Calculated properties

- pristine Ru(0001), reaction [C6H13S]* + HfCl4 → Cl* + [C6H13S]HfCl3* at a full inhibitor layer of hexanethiol (bound by HexSH → C6H13S* + ½ H2; 5.7 per nm²), less one molecule per cell,, in-plane cell area 1.57 nm², pressure of the gas 10 Pa: transition-state theory on rev-vdW-DF2//r²SCAN+rVV10 (remark: not checked against measurements; from a constrained structure, not a true saddle; the product can fall back, so it assumes a further step that takes 1 s; the top may be a constrained point on the way into the layer; with estimated vibrations) log10 of the net rate per site in s⁻¹, ignoring competing reactions (150 °C) -7.9, log10 of the net rate per site in s⁻¹, ignoring competing reactions (250 °C) -7.2, log10 of the net rate per site in s⁻¹, ignoring competing reactions (350 °C) -8.0
- TiN(111) surface with 1 ML of NH at the lattice positions of the next N layer, reaction N-H* + MoO2Cl2 → N-MoO2Cl* + HCl, in-plane cell area 0.93 nm², pressure of the gas 10 Pa: transition-state theory on optB88-vdW//r²SCAN+rVV10 (remark: r2SCAN+rVV10 missed its lab check on sticking probabilities; crowded by its periodic images; the adsorbed molecule is an ion) log10 of the net rate per site in s⁻¹, ignoring competing reactions (150 °C) -2.6, log10 of the net rate per site in s⁻¹, ignoring competing reactions (250 °C) -2.1, log10 of the net rate per site in s⁻¹, ignoring competing reactions (350 °C) -1.8, log10 of the net rate per site in s⁻¹, ignoring competing reactions (450 °C) -1.6
- amorphous Si3N4 with 4.3 NH2 and 4.3 NH per nm², reaction Ru(tmm)(CO)3 → Ru(tmm)(CO)2* + CO (Ru(tmm)(CO)3 = tricarbonyl(trimethylenemethane)ruthenium) at a full inhibitor layer of acetic acid (bound by AcOH + NH2* → C2H3O2* + NH3; 4.3 per nm²), 1.16 nm² cell, gas at 10 Pa: transition-state theory on optB88-vdW//r²SCAN+rVV10 (remark: not checked against measurements; a spectator ligand has slipped on or left its metal; from a constrained structure, not a true saddle; its edge-sharing tetrahedra may be unusually reactive; one patch of a glass that a learned potential made; the constraint may raise the top; the slab has a lower form; the true top may be higher; with estimated vibrations) log10 of the net rate per site in s⁻¹, ignoring competing reactions (150 °C) -19.0, log10 of the net rate per site in s⁻¹, ignoring competing reactions (250 °C) -15.4, log10 of the net rate per site in s⁻¹, ignoring competing reactions (350 °C) -13.0
- amorphous Al₂O₃ with 7.2 OH/nm², reaction O-H* + MoCl5 → O-MoCl4* + HCl at a full inhibitor layer of benzotriazole (bound by benzotriazole + OH* → C6H4N3* + H2O; 3.6 per nm²), less one molecule per cell,, in-plane cell area 1.11 nm², pressure of the gas 10 Pa: transition-state theory on HSE06-D3(BJ)//r²SCAN+rVV10 (remark: not checked against measurements; from a constrained structure, not a true saddle; one patch of a glass that a learned potential made; the slab has a lower form; the true top may be higher; with estimated vibrations) log10 of the net rate per site in s⁻¹, ignoring competing reactions (250 °C) 1.8, log10 of the net rate per site in s⁻¹, ignoring competing reactions (400 °C) 1.0, log10 of the net rate per site in s⁻¹, ignoring competing reactions (550 °C) 0.4
- amorphous SiO₂ with 4.1 OH/nm², reaction O-H* + CCTBA → O-Co2(CO)6(C6H10·H)* (CCTBA = dicobalt hexacarbonyl tert-butylacetylene), in-plane cell area 1.45 nm², pressure of the gas 10 Pa: transition-state theory on HSE06-D3(BJ)//r²SCAN+rVV10 (remark: r2SCAN+rVV10 missed its lab check on sticking probabilities; one patch of a glass that a learned potential made; the adsorbed and transition states count from slightly different forms of the surface; the product can fall back, so it assumes a further step that takes 1 s; the reference surface relaxed to a lower form; the slab has a lower form; with estimated vibrations) log10 of the net rate per site in s⁻¹, ignoring competing reactions (150 °C) -10.3, log10 of the net rate per site in s⁻¹, ignoring competing reactions (250 °C) -11.4, log10 of the net rate per site in s⁻¹, ignoring competing reactions (350 °C) -12.2, log10 of the net rate per site in s⁻¹, ignoring competing reactions (450 °C) -12.8
- amorphous HfO₂ with 6.7 OH/nm², reaction O-H* + Ru(tmm)(CO)3 → O-Ru(CO)3(tmm·H)* (Ru(tmm)(CO)3 = tricarbonyl(trimethylenemethane)ruthenium), in-plane cell area 1.19 nm², pressure of the gas 10 Pa: transition-state theory on rev-vdW-DF2//r²SCAN+rVV10 (remark: this method missed its lab check on sticking probabilities; one patch of a glass that a learned potential made; the product can fall back, so it assumes a further step that takes 1 s) log10 of the net rate per site in s⁻¹, ignoring competing reactions (150 °C) -11.1, log10 of the net rate per site in s⁻¹, ignoring competing reactions (250 °C) -11.7, log10 of the net rate per site in s⁻¹, ignoring competing reactions (350 °C) -12.2, log10 of the net rate per site in s⁻¹, ignoring competing reactions (450 °C) -12.5